| Formula | Space group | Case | Theory | Remark | Result |
|---|---|---|---|---|---|
| CCHCHCCHC* → CHCCHCHC* + C* on Ru(10-11) | - | - | r2SCAN+rVV10//rev-vdW-DF2 | the same calculation in rev-vdW-DF2 missed its lab check; the barrier may be too low, as DFT didn't follow the whole path | forward barrier Ea,fwd, referenced to the adsorbed reactant 1.35 eV |
| gas-phase dissociative ionization e⁻ + TiMeCl3 → TiMeCl2⁺ + Cl + 2 e⁻ | - | - | B2GP-PLYP-D3(BJ)//ωB97X-D3(BJ) | not checked against measurements | reaction threshold energy from thermochemistry at 0 K 12.48 eV |
| 3C-CSi | - | lithium substitutional on carbon, charge state +3, Li relaxed off-center, resembling an interstitial–vacancy pair | PBEsol (partly with r2SCAN force constants) + T-matrix | not checked against measurements; the defect's scattering is probably a little low; a weak resonance can come from the cell's size; from a small supercell, whose images affect the defect strongly | phonon-scattering resonance frequency f_res 5.2 THz |
| reaction Al(dmap)I2* → AlI2* + dmap* on Al-terminated θ-CuAl2(001) | - | dmap: 1-dimethylamino-2-propoxide | r2SCAN+rVV10//rev-vdW-DF2 | this method puts whole depositions too far uphill | reaction energy E_rxn, non-interacting separate adsorbates 0.05 eV |
| bare Pt(111) | - | reaction [C4H9S]* + Hf(NMe2)4 → NMe2* + [C4H9S]Hf(NMe2)3 (Hf(NMe2)4 = tetrakis(dimethylamido)hafnium) at a full inhibitor layer of butanethiol (bound by BuSH → C4H9S* + ½ H2; 5.4 per nm²), 1.67 nm² cell, gas at 10 Pa | transition-state theory on rev-vdW-DF2//r2SCAN+rVV10 | not checked against measurements; a surface atom is drawn up, over an unknown barrier; an inhibitor lifts off the surface, over an unknown barrier; from a constrained structure, not a true saddle; the final products' energy is unknown; with estimated vibrations | lg(r_net / s⁻¹) per site, competing pathways excluded, T = 150 °C -44.6; lg(r_net / s⁻¹) per site, competing pathways excluded, T = 250 °C -37.3; lg(r_net / s⁻¹) per site, competing pathways excluded, T = 350 °C -32.2 |
| W | Im-3m | free-standing 0.67 nm thick (110) film, 3 atomic layers, with 7 Cl atoms/nm² adsorbed in an ordered layer on the top face | PBEsol on rescaled r2SCAN geometries | this method missed its lab check on elements' work functions | (Φ_top + Φ_bottom)/2 4.65 eV |
| a-Al2O3 (7.2 OH/nm²) | - | reaction BCl3 → BCl2* + Cl*, A = 1.11 nm² per cell | r2SCAN+rVV10 | not checked against measurements; one patch of a glass that a learned potential made; other bonds change too; the slab has a lower form | ΔE, separated reactants → adsorbed products -1.59 eV |
| amorphous InGaZnO4 with a low mass density of 4.75 g cm⁻³ | - | O atom (bonded to 1 In, 1 Ga and 1 Zn; 2.97 Å from the defect) at an O vacancy (charge 0; the missing O was bonded to 1 In and 2 Ga; nearest metals In at 1.6 Å, Ga at 1.6 Å, Ga at 2.5 Å, Ga at 3.3 Å and Ga at 3.6 Å) | LAK on r2SCAN geometries | such values missed their lab check; a learned potential made the glass; includes a lasting rearrangement of the glass | oxygen-17 quadrupolar coupling C_Q 4.38 MHz |
| cleavage of the SbOBr–Br bond in gas-phase SbOBr2 | - | - | r2SCAN-D4//ωB97X-D3(BJ) | not checked against measurements | bond dissociation energy (BDE) at 0 K 1.39 eV |
| aqueous [MoCl(OH)3(H2O)2] | - | distorted octahedral, triplet | B3LYP-D4/C-PCM with no outer waters | - | highest normal-mode frequency (harmonic) 3824 1/cm |
| monoclinic HfO2 | P21/c, no. 14 | hydrogen interstitial defect next to an aluminum substitutional on hafnium, most stable geometry for each charge state | r2SCAN meta-GGA | not checked against measurements | (−2/0) CTL above the VBM 3.61 eV; dε(0/-2)/dP, referenced to the VBM 8 meV/GPa; pressure coefficient of EC − ε(0/-2) -2 meV/GPa |
| gas-phase abstraction WH2Cp2 + H → WHCp2 + H2 | - | - | ωB97X-D3(BJ) | - | entropy of reaction at 298 K and 1 bar 26.4 J/(mol K); zero-point vibrational energy contribution to the heat of reaction 0.4 kJ/mol |
| reaction intermediate of Ga(C2H5)3 + AlH3 → GaH(C2H5)2 + AlH2(C2H5) (ligand exchange, gas phase) | - | singlet, both breaking and forming bonds present | r2SCAN-D4//ωB97X-D3(BJ) | not checked against measurements | H(298 K) − ΣH(free reactants, 298 K) -115.5 kJ/mol |
| In-Ga-Zn oxide (amorphous, 5:1:6 metal atomic ratio) | - | In atom (bonded to 5 O; to 6 O without the defect; 2.83 Å from the defect) at interstitial H (charge -1; as H on metal; nearest metals In at 1.9 Å, In at 1.9 Å, In at 2.8 Å, Zn at 3.0 Å and Zn at 3.2 Å) | LAK on r2SCAN geometries | such values missed their lab check, which had only other elements; a learned potential made the glass; usually not the lowest form at this charge | indium-115 quadrupolar coupling C_Q 238 MHz |
| reaction Ti(N(CH3)2)2Cl* + Al(CH3)2Cl2* → Ti(N(CH3)2)2(CH3)Cl* + Al(CH3)Cl2* on Al-terminated γ-TiAl(110) | - | - | harmonic transition-state theory on RPBE//rev-vdW-DF2 | may include the slab's own magnetism; the program warned about an electronic state; close to its periodic image, so may depend on the cell's size; only an estimate, as no saddle converged | log10 of the forward reaction rate per site in s⁻¹ at unit coverages and 200 °C -9.5; log10 of the forward reaction rate per site in s⁻¹ at unit coverages and 300 °C -6.1; log10 of the forward reaction rate per site in s⁻¹ at unit coverages and 400 °C -3.7; common logarithm of the rate constant of the back reaction in s⁻¹ per site, at 300 °C and unit coverages -0.6 |
| polar o-phase (Pca21) Hf0.5Zr0.5O2 (011) film with 8 layers of metal ions and vacuum on both sides | - | polar c axis, layer-by-layer Hf/Zr ordering, 1 adsorbed NH3 per face per 37 Å² surface unit cell | r2SCAN on r2SCAN+rVV10 geometries | not checked against measurements | parent bulk phase energy with the monoclinic (P21/c) bulk set to zero 54.6 meV per cation |
| wurtzite ZnO | P63mc | interstitial Ar | HSE06 hybrid DFT | a lower state may be missing; the carriers may be the host's own; this method missed its lab check on levels | emission bandwidth at 300 K for electron capture by a center of charge +1 0.59 eV |
| clean Mo(110) | - | one impact of a neutral 25 eV H atom, impact along the surface normal, target point offset 0.1 Å from the highest Mo, initial lateral distances 0.10 Å to top Mo and 1.47 Å to subsurface Mo (2.1 Å deep), substrate temperature 0 K, at the time of maximum force on the incident particle | r2SCAN meta-GGA | not checked against measurements; one trajectory, not a mean; leaves out the loss to the electrons, which may be larger | potential energy U, with U = 0 for the slab at rest and the projectile infinitely far away 24.62 eV |
| amorphous In-Ga oxide (In:Ga = 1:2) | - | O atom (bonded to 1 In and 2 Ga; 2.76 Å from the defect) at interstitial H (charge +1; as a hydroxyl; nearest metals Ga at 2.4 Å, In at 2.5 Å, Ga at 2.6 Å, In at 2.7 Å and Ga at 2.8 Å) | HSE06 on r2SCAN geometries | such values missed their lab check; a learned potential made the glass | oxygen-17 quadrupolar coupling C_Q 4.24 MHz |
| amorphous SiO2 with a surface OH density of 4.1 nm⁻² | - | band of the umbrella of SiH3 bonded to O (one mode per cell) at the reacting site before the step O-H* + O-SiH3* → (O)2SiH2* + H2 (earlier: SiH3(NiPr2) binds at O-H and loses NiPr2 as HNiPr2), in-plane cell area of 1.5 nm² | DFT (PBEsol) | not checked against measurements; one small patch, and a learned potential made the glass | surface-normal component of the infrared intensity per cell 41 km/mol |
| conversion of [SiF4(OH)2]²⁻ and HF to [SiF5(OH)]²⁻ and H2O in the aqueous phase | - | - | r2SCAN-D4/SMD//B3LYP-D4 with no outer waters | not checked against measurements, and ωB97M-V/SMD's mean absolute error on binding constants is 8.1 log units | log10(Keq) at T = 25 °C 12.2 |
| solid Hf(C5Me5)(BH4)3 | - | hypothetical molecular crystal built by substitution into the Zr analogue's structure, P-1, 2 f.u. per primitive cell | rev-vdW-DF2 | this method missed its lab check on differences between like compounds; this functional's sublimation energies depend on the pseudopotentials | E_sub (no ZPE or thermal corrections) 109.1 kJ/mol; subl. enthalpy (298 K, ΔE_static − 2RT approximation) 104.1 kJ/mol; static sublimation energy without molecular relaxation 110.9 kJ/mol; energy change upon gas-phase geometry optimization of a molecule extracted from the crystal -1.8 kJ/mol |
| wurtzite GaN | P63mc, no. 186 | gadolinium substitutional on gallium | DD-RSH-CAM | - | nearest-neighbour distance dNN of Gd (neighbour: N), charge 0 2.17 Å; magnitude of the Gd displacement from its lattice site for defect charge 0 0.03 Å |
| gaseous CBr⁻ | - | triplet, anion of: bromomethylidyne radical | ωB97X-D3(BJ) | - | C-Br internuclear distance 2.042 Å |